We ran HSE06 + spin-orbit coupling on K5AuP2 (P63/mmc) and found that its intrinsic a-axis conductivity per unit relaxation time (σ_a/τ) at T = 900 K is 0.0072 ×10¹⁸ per Ω m s.
When Sr2YMn3O8 (No. 123) is calculated with r²SCAN+U (remark: without LO-TO splitting), the highest Γ-point phonon frequency is 568 cm^-1.
We ran r²SCAN + spin-orbit coupling on ordered LaSe1.75S0.25 (No. 1) (remark: The undoped crystal's own electrons and holes change the coefficient by 10 μV/K or more up to 10¹⁹ per cm³ at 600 K and up to 10¹⁹ at 900 K, and the second set's often at heavier doping and lower temperature too. Those values hang on the gap, and on giving electrons and holes the same relaxation time. r2SCAN usually makes a gap too narrow) and found that its undoped electrical conductivity over relaxation time along the best-conducting direction at 300 K is 0.0063 ×10¹⁸ per Ω m s, its undoped electrical conductivity over relaxation time along the best-conducting direction at 600 K is 0.48 ×10¹⁸ per Ω m s, its undoped electrical conductivity over relaxation time along the best-conducting direction at 900 K is 2.5 ×10¹⁸ per Ω m s, its second-highest principal conductivity over scattering time at 300 K without doping is 0.0029 ×10¹⁸ per Ω m s, its second-highest principal conductivity over scattering time at 600 K without doping is 0.28 ×10¹⁸ per Ω m s and its second-highest principal conductivity over scattering time at 900 K without doping is 1.5 ×10¹⁸ per Ω m s.
We ran r²SCAN on GaSi3C3N (No. 6) and found that its ω_max is 972 cm^-1, its highest zone-centre LO frequency is 972 cm^-1, its mean vibrational frequency is 559 cm^-1, its Debye temperature from the mean phonon frequency is 1072 K, its max. phononic bandgap width is 7 cm^-1 and its zero-point energy is 103.9 meV per atom.
When AuAsO4 (No. 82) is calculated with r²SCAN, the Raman shift of the strongest line is 458 cm^-1, the percent area of the most intense Raman band is 67, the Raman efficiency dS/dΩ of the most intense line is 1100 ×10⁻⁹ per cm per sr, the Raman efficiency (total) is 1700 ×10⁻⁹ per cm per sr and the directionally averaged high-frequency permittivity is 4.63.
When n-type carriers in vanadium pentoxide (No. 9) is calculated with r²SCAN + spin-orbit coupling, the 600 K Seebeck coefficient when doped to 1e+18 carriers per cubic centimeter is -662 uV/K, the 600 K Seebeck coefficient when doped to 1e+19 carriers per cubic centimeter is -464 uV/K, the 600 K Seebeck coefficient when doped to 1e+20 carriers per cubic centimeter is -270 uV/K and the 600 K Seebeck coefficient when doped to 1e+21 carriers per cubic centimeter is -103 uV/K.
We ran r²SCAN+U on cobalt(III) oxide (No. 61) and found that its Co root mean square displacement (1D RMSD) at 0 K is 0.031 angstrom and its O root mean square displacement (1D RMSD) at 0 K is 0.045 angstrom.
When n-type carriers in CdC7H2O6·3H2O (No. 1) is calculated with r²SCAN + spin-orbit coupling (remark: The electrons are so heavy that they may hop rather than move in bands, which the calculation assumes), the largest ratio of power factor to scattering time at 300 K is 8.2 ×10¹⁰ W/(m K² s), the largest ratio of power factor to scattering time at 600 K is 10 ×10¹⁰ W/(m K² s) and the largest ratio of power factor to scattering time at 900 K is 8.9 ×10¹⁰ W/(m K² s).
We ran r²SCAN+rVV10 on NaMgSb (No. 129) (at 300 K) and found that its 50% quantile of the κ_L-weighted phonon frequency distribution is 45 cm^-1 and its 90% quantile of the κ_L-weighted phonon frequency distribution is 226 cm^-1.
When n-type carriers in Ba(BrO3)2·H2O (No. 15) is calculated with r²SCAN + spin-orbit coupling, the 600 K Seebeck coefficient when doped to 1e+18 carriers per cubic centimeter is -714 uV/K, the 600 K Seebeck coefficient when doped to 1e+19 carriers per cubic centimeter is -516 uV/K, the 600 K Seebeck coefficient when doped to 1e+20 carriers per cubic centimeter is -318 uV/K and the 600 K Seebeck coefficient when doped to 1e+21 carriers per cubic centimeter is -128 uV/K.
We ran r²SCAN on sodium orthoniobate (No. 12) (at 300 K) and found that its median mean free path of heat carriers is 17 nm, its median speed of heat-carrying phonons is 3.4 km/s and its median τ_ph (heat carriers) is 3.8 ps.
We ran HSE06 + spin-orbit coupling on electrons in CaHgSn (P63mc) and found that its largest ratio of power factor to scattering time at 300 K is 14 ×10¹⁰ W/(m K² s), its largest ratio of power factor to scattering time at 600 K is 48 ×10¹⁰ W/(m K² s) and its largest ratio of power factor to scattering time at 900 K is 85 ×10¹⁰ W/(m K² s).
We ran r²SCAN+U on CdV2(P2O7)2 (P-1) (at 300 K) and found that its intragranular κ_lat along the a axis (grain size 100 nm) is 2.1 W m⁻¹ K⁻¹, its grain-interior phonon thermal conductivity parallel to b at 100 nm grain size is 2.1 W m⁻¹ K⁻¹ and its c-axis lattice thermal conductivity of a single 100 nm grain is 1.7 W m⁻¹ K⁻¹.
We ran r²SCAN on Nd2O2(O2) (C2/m) (at 600 K) and found that its median mean free path of heat carriers is 17 nm, its median speed of heat-carrying phonons is 2.8 km/s and its median τ_ph (heat carriers) is 5.4 ps.
We ran r²SCAN on TaBe3 (No. 166) and found that its average second-order on-site IFC of Ta atoms is 275 N/m and its average second-order on-site IFC of Be atoms is 147 N/m.
We ran HSE06 + spin-orbit coupling on n-type carriers in Mg4TiN4 (No. 2) and found that its 900 K Seebeck coefficient when doped to 1e+18 carriers per cubic centimeter is -544 uV/K, its 900 K Seebeck coefficient when doped to 1e+19 carriers per cubic centimeter is -348 uV/K and its 900 K Seebeck coefficient when doped to 1e+20 carriers per cubic centimeter is -165 uV/K.
When LaSn (No. 63) is calculated with r²SCAN, the intraband plasma frequency Ω_p is 2.9 eV, the rms Fermi velocity is 0.38 ×10⁶ m/s, the D(E_F) including both spins is 0.72 per eV per atom, the electron-phonon coupling parameter λ_ep is 0.37, the transport electron-phonon coupling constant is 0.43 and the λ_tr-weighted median phonon energy is 11 meV.
When n-type carriers in strontium tetraborate (No. 31) is calculated with r²SCAN + spin-orbit coupling, the 300 K Seebeck coefficient when doped to 1e+18 carriers per cubic centimeter is -532 uV/K, the 300 K Seebeck coefficient when doped to 1e+19 carriers per cubic centimeter is -336 uV/K, the 300 K Seebeck coefficient when doped to 1e+20 carriers per cubic centimeter is -160 uV/K and the 300 K Seebeck coefficient when doped to 1e+21 carriers per cubic centimeter is -46 uV/K.
We ran r²SCAN on Ag2ZnSiO4 (No. 7) and found that its maximum polar LO phonon wavenumber is 955 cm^-1.
We ran r²SCAN on Cu2MgO4 (No. 88) and found that its Cu-projected mean phonon frequency is 290 cm^-1, its Mg-projected mean phonon frequency is 227 cm^-1 and its O-projected mean phonon frequency is 473 cm^-1.
When p-type carriers in cubic barium titanate (No. 221) is calculated with r²SCAN + spin-orbit coupling, the largest ratio of power factor to scattering time at 300 K is 39 ×10¹⁰ W/(m K² s), the largest ratio of power factor to scattering time at 600 K is 76 ×10¹⁰ W/(m K² s) and the largest ratio of power factor to scattering time at 900 K is 100 ×10¹⁰ W/(m K² s).
We ran r²SCAN+rVV10 on Si2Se (No. 63) and found that its Δa/a_0 in percent at a ΔV/V_0 of 1% is 0.17, its Δb/b (%) per 1% ΔV/V is 0.75 and its Δc/c (%) per 1% ΔV/V is 0.08.
We ran r²SCAN on SrGa2P2 (No. 166) (at 300 K) and found that its κ_ph ∥ a is 12 W m⁻¹ K⁻¹, its lattice thermal conductivity along the b axis is 12 W m⁻¹ K⁻¹ and its lattice thermal conductivity along the c axis is 9.8 W m⁻¹ K⁻¹.
We ran r²SCAN+U on johannsenite (CaMnSi2O6) (at 600 K) and found that its median mean free path of heat carriers is 3.7 nm, its median speed of heat-carrying phonons is 3.5 km/s and its median τ_ph (heat carriers) is 1.3 ps.